HSE06 on r2SCAN geometries predicts that an O atom (bonded to 1 Ga and 3 Zn at 1.86 to 2.11 Å) in amorphous gallium-zinc oxide (1:2 Ga:Zn) (quenched structure 3, no defects) (remark: such values missed their lab check; a learned potential made the glass; the sign means little, as η is near 1) has an electric quadrupole coupling constant C_Q of the O-17 nucleus of -3.51 MHz. HSE06 on r2SCAN geometries gives an O atom (bonded to 3 In and 1 Ga; 3.00 Å from the defect) at an O vacancy holding one H (charge -1; as H on metal; the missing O was bonded to 1 In, 2 Ga and 1 Zn; nearest metals Ga at 1.6 Å, Ga at 1.6 Å, Zn at 2.1 Å, In at 2.1 Å and In at 3.7 Å) in amorphous 2:1:1 indium-gallium-zinc oxide (remark: such values missed their lab check; a learned potential made the glass; it may ionize in a larger cell; metals trap two of the electrons, and in HSE06 such forms are almost never as stable as charge +1) an electric quadrupole coupling constant C_Q of the O-17 nucleus of -1.54 MHz. r2SCAN predicts that an O atom (bonded to 1 In and 2 Ga; 3.09 Å from the defect) at an O vacancy (charge 0; the missing O was bonded to 1 In, 1 Ga and 1 Zn; nearest metals Zn at 1.6 Å, Ga at 1.6 Å, In at 2.2 Å, Ga at 3.2 Å and Ga at 3.7 Å) in amorphous In-Ga-Zn oxide (In:Ga:Zn = 3:2:1) (remark: such values missed their lab check; a learned potential made the glass) has an electric quadrupole coupling constant C_Q of the O-17 nucleus of 4.88 MHz and an electric field gradient asymmetry parameter of 0.74. r2SCAN predicts that an O atom (bonded to 3 In and 1 Zn; 3.03 Å from the defect) at interstitial H (charge -1; as a hydroxyl; nearest metals Zn at 2.1 Å, Zn at 2.4 Å, In at 2.7 Å, In at 2.8 Å and In at 2.9 Å) in amorphous In-Zn oxide (In:Zn = 2:1) (remark: such values missed their lab check; a learned potential made the glass; it may ionize in a larger cell; metals trap two of the electrons, and in HSE06 such forms are almost never as stable as charge +1) has an electric quadrupole coupling constant C_Q of the O-17 nucleus of 1.84 MHz and an electric field gradient asymmetry parameter of 0.27. HSE06 on r2SCAN geometries predicts that an O atom (bonded to 2 Ga and 1 Zn at 1.85 to 1.93 Å) in amorphous gallium-zinc oxide (2:1 Ga:Zn) (quenched structure 8, no defects) (remark: such values missed their lab check; a learned potential made the glass) has an electric quadrupole coupling constant C_Q of the O-17 nucleus of 5.56 MHz. r2SCAN predicts that an O atom (bonded to 1 In and 3 Zn; 2.99 Å from the defect) at an O vacancy with one H 2.9 Å away (charge -1; as H on metal; the missing O was bonded to 2 Ga and 1 Zn; the metals nearest to the vacant site are In at 2.1 Å, In at 2.1 Å, Zn at 2.2 Å, Zn at 3.3 Å and Ga at 3.4 Å) in amorphous 2:1:2 indium-gallium-zinc oxide (remark: such values missed their lab check; a learned potential made the glass; it may ionize in a larger cell; metals trap two of the electrons, and in HSE06 such forms are almost never as stable as charge +1; includes a lasting rearrangement of the glass) has an electric quadrupole coupling constant C_Q of the O-17 nucleus of -1.42 MHz and an electric field gradient asymmetry parameter of 0.89. r2SCAN gives an O atom (bonded to 3 In and 1 Zn; 3.18 Å from the defect) at an O vacancy holding one H (charge +1; as H on metal; the missing O was bonded to 3 In; nearest metals In at 2.1 Å, In at 2.3 Å, In at 2.5 Å, Zn at 3.4 Å and In at 3.5 Å) in amorphous 5:1:6 indium-gallium-zinc oxide (remark: such values missed their lab check; a learned potential made the glass) an electric quadrupole coupling constant C_Q of the O-17 nucleus of 3.26 MHz and an electric field gradient asymmetry parameter of 0.56. r2SCAN gives an O atom (bonded to 2 Ga and 2 Zn; 3.52 Å from the defect) at interstitial H (charge -1; as a hydroxyl; nearest metals Ga at 2.3 Å, Ga at 2.4 Å, Ga at 2.6 Å, Zn at 2.7 Å and Ga at 3.1 Å) in amorphous Ga-Zn oxide (Ga:Zn = 5:1) (remark: such values missed their lab check; a learned potential made the glass; metals trap two of the electrons) an electric quadrupole coupling constant C_Q of the O-17 nucleus of 3.47 MHz and an electric field gradient asymmetry parameter of 0.67. r2SCAN gives an O atom (bonded to 2 In and 2 Ga at 1.94 to 2.11 Å) in amorphous 1:2:1 indium-gallium-zinc oxide (quenched structure 8, no defects) (remark: such values missed their lab check; a learned potential made the glass) an electric quadrupole coupling constant C_Q of the O-17 nucleus of -1.30 MHz and an electric field gradient asymmetry parameter of 0.62. LAK on r2SCAN geometries predicts that an O atom (bonded to 1 In, 2 Ga and 1 Zn; 3.86 Å from the defect) at interstitial H (charge -1; as H on metal; nearest metals In at 1.8 Å, In at 2.3 Å, In at 2.7 Å, In at 3.0 Å and Ga at 3.2 Å) in amorphous 3:1:1 indium-gallium-zinc oxide (remark: such values missed their lab check; a learned potential made the glass; usually not the lowest form at this charge; the sign means little, as η is near 1) has an electric quadrupole coupling constant C_Q of the O-17 nucleus of -3.12 MHz. HSE06 on r2SCAN geometries gives an O atom (bonded to 3 In at 2.03 to 2.10 Å) in amorphous indium-gallium oxide (1:1 In:Ga) (quenched structure 7, no defects) (remark: such values missed their lab check; a learned potential made the glass) an electric quadrupole coupling constant C_Q of the O-17 nucleus of 5.01 MHz. HSE06 on r2SCAN geometries predicts that an O atom (bonded to 2 In and 1 Ga; 3.17 Å from the defect) at interstitial H (charge -1; as H on metal; nearest metals In at 1.9 Å, In at 2.0 Å, In at 3.0 Å, Zn at 3.5 Å and Zn at 3.6 Å) in amorphous 2:1:3 indium-gallium-zinc oxide (remark: such values missed their lab check; a learned potential made the glass; usually not the lowest form at this charge; includes a lasting rearrangement of the glass) has an electric quadrupole coupling constant C_Q of the O-17 nucleus of 4.83 MHz. LAK on r2SCAN geometries predicts that an O atom (of a hydroxyl; neighbours Ga at 1.86 Å (which has 4 O), Zn at 1.95 Å (4 O); H at 0.973 Å; 0.97 Å from the defect) at interstitial H (charge +1; as a hydroxyl; nearest metals Ga at 2.4 Å, Zn at 2.6 Å, Zn at 2.9 Å, Ga at 3.2 Å and Zn at 3.2 Å) in amorphous gallium-zinc oxide (1:1 Ga:Zn) (remark: such values missed their lab check; a learned potential made the glass; includes a lasting rearrangement of the glass) has an electric quadrupole coupling constant C_Q of the O-17 nucleus of 7.01 MHz and an electric field gradient asymmetry parameter of 0.88. LAK on r2SCAN geometries gives an O atom (bonded to 4 In; to 3 In and 1 Zn without the defect; 2.28 Å from the defect) at an O vacancy with one H 3.4 Å away (charge -1; as H on metal; the missing O was bonded to 3 In and 1 Zn; the metals nearest to the vacant site are In at 1.7 Å, In at 2.0 Å, In at 2.4 Å, In at 2.5 Å and Zn at 3.7 Å) in amorphous In-Zn oxide (In:Zn = 5:1) (remark: such values missed their lab check; a learned potential made the glass; the structure isn't a minimum in HSE06; it may ionize in a larger cell; metals trap two of the electrons, and in HSE06 such forms are almost never as stable as charge +1) an electric quadrupole coupling constant C_Q of the O-17 nucleus of -3.65 MHz. r2SCAN predicts that an O atom (bonded to 2 In and 2 Zn at 1.98 to 2.23 Å) in amorphous indium-zinc oxide (1:2 In:Zn) (quenched structure 6, no defects) (remark: such values missed their lab check; a learned potential made the glass) has an electric quadrupole coupling constant C_Q of the O-17 nucleus of 4.43 MHz and an electric field gradient asymmetry parameter of 0.31. LAK on r2SCAN geometries predicts that an O atom (bonded to 1 In and 2 Ga; 3.00 Å from the defect) at an O vacancy holding one H (charge -1; as H on metal; the missing O was bonded to 2 In and 1 Ga; nearest metals Ga at 1.9 Å, In at 2.2 Å, In at 2.3 Å, In at 3.0 Å and In at 3.6 Å) in amorphous indium-gallium oxide (2:1 In:Ga) (remark: such values missed their lab check; a learned potential made the glass; it may ionize in a larger cell; metals trap two of the electrons, and in HSE06 such forms are almost never as stable as charge +1; includes a lasting rearrangement of the glass) has an electric quadrupole coupling constant C_Q of the O-17 nucleus of 5.65 MHz. HSE06 on r2SCAN geometries gives an O atom (bonded to 3 Ga at 1.85 to 1.91 Å) (the higher in coupling of 2 such) in a-Ga₂O₃ (quenched structure 6, no defects) (remark: such values missed their lab check; a learned potential made the glass) an electric quadrupole coupling constant C_Q of the O-17 nucleus of 6.80 MHz. HSE06 on r2SCAN geometries predicts that an O atom (bonded to 1 In and 2 Ga; 3.20 Å from the defect) at an O vacancy (charge +2; the missing O was bonded to 3 Ga; nearest metals Ga at 1.6 Å, Ga at 2.0 Å, Ga at 2.1 Å, In at 2.9 Å and Ga at 3.6 Å) in amorphous indium-gallium oxide (1:5 In:Ga) (remark: such values missed their lab check; a learned potential made the glass) has an electric quadrupole coupling constant C_Q of the O-17 nucleus of 5.16 MHz. HSE06 on r2SCAN geometries gives an O atom (bonded to 4 Zn at 1.92 to 2.18 Å) in amorphous In-Zn oxide (In:Zn = 1:5) (defect-free, quenched sample 5) (remark: such values missed their lab check; a learned potential made the glass) an electric quadrupole coupling constant C_Q of the O-17 nucleus of 5.30 MHz. r2SCAN gives an O atom (bonded to 4 In; 2.72 Å from the defect) at an O vacancy (charge 0; the missing O was bonded to 4 In; nearest metals In at 1.7 Å, In at 2.2 Å, In at 2.3 Å, In at 2.6 Å and In at 3.8 Å) in a-In₂O₃ (remark: such values missed their lab check; a learned potential made the glass; it may ionize in a larger cell; includes a lasting rearrangement of the glass; the sign means little, as η is near 1) an electric quadrupole coupling constant C_Q of the O-17 nucleus of 4.09 MHz and an electric field gradient asymmetry parameter of 0.95. LAK on r2SCAN geometries gives an O atom (bonded to 1 Ga and 2 Zn; 3.71 Å from the defect) at an O vacancy with one H 4.3 Å away (charge -1; as H on metal; the missing O was bonded to 2 In and 2 Zn; the metals nearest to the vacant site are In at 1.7 Å, Zn at 1.9 Å, Zn at 2.0 Å, Zn at 2.6 Å and Zn at 3.3 Å) in amorphous 1:1:2 indium-gallium-zinc oxide (remark: such values missed their lab check; a learned potential made the glass; it may ionize in a larger cell; metals trap two of the electrons, and in HSE06 such forms are almost never as stable as charge +1; includes a lasting rearrangement of the glass) an electric quadrupole coupling constant C_Q of the O-17 nucleus of 4.01 MHz. HSE06 on r2SCAN geometries gives an O atom (bonded to 1 In, 2 Ga and 1 Zn; 2.98 Å from the defect) at an O vacancy holding two H (charge 0; as two H on metals; the missing O was bonded to 1 In, 1 Ga and 1 Zn; nearest metals Zn at 2.1 Å, Ga at 2.2 Å, In at 2.6 Å, Ga at 2.8 Å and Zn at 3.1 Å) in amorphous 1:4:1 indium-gallium-zinc oxide (remark: such values missed their lab check; a learned potential made the glass) an electric quadrupole coupling constant C_Q of the O-17 nucleus of 2.63 MHz. LAK on r2SCAN geometries gives an O atom (bonded to 1 In and 2 Ga; 2.72 Å from the defect) at an O vacancy holding one H (charge -1; as H on metal; the missing O was bonded to 3 In and 1 Ga; nearest metals Ga at 2.0 Å, In at 2.3 Å, In at 2.3 Å, In at 2.4 Å and Ga at 2.8 Å) in amorphous 2:3:1 indium-gallium-zinc oxide (remark: such values missed their lab check; a learned potential made the glass; it may ionize in a larger cell; metals trap two of the electrons, and in HSE06 such forms are almost never as stable as charge +1; includes a lasting rearrangement of the glass) an electric quadrupole coupling constant C_Q of the O-17 nucleus of 5.44 MHz. r2SCAN gives an O atom (bonded to 3 In and 1 Ga; 3.92 Å from the defect) at interstitial H (charge -1; as a hydroxyl; nearest metals Ga at 2.4 Å, In at 2.6 Å, In at 2.7 Å, In at 2.7 Å and In at 3.2 Å) in amorphous 10:1:1 indium-gallium-zinc oxide (remark: such values missed their lab check; a learned potential made the glass; metals trap two of the electrons, and in HSE06 such forms are almost never as stable as charge +1; includes a lasting rearrangement of the glass) an electric quadrupole coupling constant C_Q of the O-17 nucleus of -2.74 MHz and an electric field gradient asymmetry parameter of 0.25.